| crystal | case | functional | remark | result |
|---|---|---|---|---|
| subsurface interstitial B under the Si-terminated hexagonal MoSi2(10-11) surface | 1.4 B atoms/nm², most stable site 2.15 to 4.3 Å deep | r2SCAN+rVV10 on rescaled rev-vdW-DF2 geometries | the same calculation in rev-vdW-DF2 missed its lab check on pure metals | absorption energy (B taken from gaseous BH3 minus 3/2 H2, negative if exothermic) 0.32 eV; energy relative to B on the surface 1.25 eV |
| subsurface interstitial S under the stepped Mo(321) surface | 1.8 S atoms/nm², most stable site 2.15 to 4.3 Å deep | RPBE on rescaled rev-vdW-DF2 geometries | the same calculation in rev-vdW-DF2 missed its lab check on pure metals; metastable, as a structure with a displaced host atom lies over 1 eV lower | absorption energy (S taken from gaseous H2S minus H2, negative if exothermic) 3.87 eV; energy relative to S on the surface 6.24 eV |
| subsurface H interstitial at the Al-terminated Al3Ta(110) surface | 1.4 H/nm², most stable site at a depth of 2.15–5 Å | RPBE on rescaled rev-vdW-DF2 geometries | the same calculation in rev-vdW-DF2 missed its lab check on pure metals | absorption energy (H taken from gaseous ½ H2, negative if exothermic) 0.63 eV; energy relative to H on the surface 0.47 eV |
| interstitial Si in the Cu(100) subsurface | 1.7 Si/nm², most stable site at a depth of 2.15–4.3 Å | rev-vdW-DF2 | this method missed its lab check on pure metals; metastable, as a structure with a displaced host atom lies over 1 eV lower | absorption energy (Si taken from solid Si, negative if exothermic) 2.49 eV; energy relative to Si on the surface 2.46 eV |
| H incorporated interstitially just under the mixed Si–Ti termination of TiSi(210) | axes b < c < a, 1.0 H atoms/nm², most stable site up to 2.15 Å deep | r2SCAN+rVV10 on rescaled rev-vdW-DF2 geometries | the same calculation in rev-vdW-DF2 missed its lab check on pure metals | absorption energy (H taken from gaseous ½ H2, negative if exothermic) -0.17 eV; energy relative to H on the surface 0.10 eV |
| subsurface interstitial O under the Co/Si-terminated CoSi2(110) surface | 1.2 O atoms/nm², most stable site 2.15 to 4.3 Å deep | r2SCAN+rVV10 on rescaled rev-vdW-DF2 geometries | the same calculation in rev-vdW-DF2 missed its lab check on pure metals | absorption energy (O taken from gaseous H2O minus H2, negative if exothermic) 1.35 eV; energy relative to O on the surface 2.66 eV |
| subsurface interstitial F under the N-terminated ε-TaN(10-11) surface | 1.2 F atoms/nm², most stable site up to 2.15 Å deep | rev-vdW-DF2 | this method missed its lab check on pure metals; metastable, as a structure with a displaced host atom lies lower | absorption energy (F taken from gaseous HF minus ½ H2, negative if exothermic) 1.66 eV; energy relative to F on the surface 4.08 eV |
| interstitial S in the Pd(100) subsurface | S areal density 1.6 nm⁻², energetically preferred site in the top 2.15 Å of the solid | rev-vdW-DF2 | this method missed its lab check on pure metals; a host atom moved far off its site | absorption energy (S taken from gaseous H2S minus H2, negative if exothermic) -0.31 eV; energy relative to S on the surface 2.25 eV |
| subsurface Cl interstitial at the Si-terminated TaSi2(10-12) surface | Cl areal density 1.0 nm⁻², energetically preferred site in the top 2.15 Å of the solid | BEEF-vdW on rescaled rev-vdW-DF2 geometries | the same calculation in rev-vdW-DF2 missed its lab check on pure metals; a host atom moved far off its site; metastable, as a structure with a displaced host atom lies over 1 eV lower | absorption energy (Cl taken from gaseous HCl minus ½ H2, negative if exothermic) 5.85 eV |
| subsurface interstitial B in stepped Ru(10-15) | B areal density 1.0 nm⁻², energetically preferred site in the top 2.15 Å of the solid | r2SCAN+rVV10 on rescaled rev-vdW-DF2 geometries | the same calculation in rev-vdW-DF2 missed its lab check on pure metals | absorption energy (B taken from gaseous BH3 minus 3/2 H2, negative if exothermic) -0.90 eV; energy relative to B on the surface 1.05 eV |
| interstitial B in the Ir(100) subsurface | B areal density 1.7 nm⁻², energetically preferred site in the top 2.15 Å of the solid | rev-vdW-DF2 | this method missed its lab check on pure metals; the real surface reconstructs, unlike this one; a host atom moved far off its site | absorption energy (B taken from gaseous BH3 minus 3/2 H2, negative if exothermic) -0.47 eV; energy relative to B on the surface 2.00 eV |
| Cl occupying an interstitial site under the Al-terminated (110) surface of gamma-TiAl | indices of the four-atom cell, 1.5 Cl atoms/nm², most stable site 2.15 to 5 Å deep | rev-vdW-DF2 | this method missed its lab check on pure metals; metastable, as a structure with a displaced host atom lies lower | absorption energy (Cl taken from gaseous HCl minus ½ H2, negative if exothermic) 2.77 eV; energy relative to Cl on the surface 4.15 eV |
| P at a subsurface interstitial site of Si-terminated tetragonal WSi2(112) | 1.2 P/nm², most stable site at a depth of 2.15–4.3 Å | RPBE on rescaled rev-vdW-DF2 geometries | the same calculation in rev-vdW-DF2 missed its lab check on pure metals; metastable, as a structure with a displaced host atom lies over 1 eV lower | absorption energy (P taken from gaseous PH3 minus 3/2 H2, negative if exothermic) 5.73 eV; energy relative to P on the surface 6.47 eV |
| subsurface interstitial N under the Al/Rh-terminated RhAl(110) surface | 1.3 N atoms/nm², most stable site 2.15 to 4.3 Å deep | RPBE on rescaled rev-vdW-DF2 geometries | the same calculation in rev-vdW-DF2 missed its lab check on pure metals | absorption energy (N taken from gaseous NH3 minus 3/2 H2, negative if exothermic) 3.88 eV; energy relative to N on the surface 2.42 eV |
| interstitial B beneath the TiN(100) surface | B areal density 1.4 nm⁻², energetically preferred site in the top 2.15 Å of the solid | rev-vdW-DF2 | this method missed its lab check on pure metals | absorption energy (B taken from gaseous BH3 minus 3/2 H2, negative if exothermic) 2.77 eV; energy relative to B on the surface 2.13 eV |
| interstitial Cl in the Ta(110) subsurface | 1.6 Cl/nm², most stable site at a depth of 2.15–4.3 Å | rev-vdW-DF2 | this method missed its lab check on pure metals | absorption energy (Cl taken from gaseous HCl minus ½ H2, negative if exothermic) 2.55 eV; energy relative to Cl on the surface 5.07 eV |
| subsurface N interstitial at the Al-terminated Al3Ti(110) surface | N areal density 1.4 nm⁻², energetically preferred site in the top 2.15 Å of the solid | RPBE on rescaled rev-vdW-DF2 geometries | the same calculation in rev-vdW-DF2 missed its lab check on pure metals | absorption energy (N taken from gaseous NH3 minus 3/2 H2, negative if exothermic) 0.08 eV; energy relative to N on the surface 0.19 eV |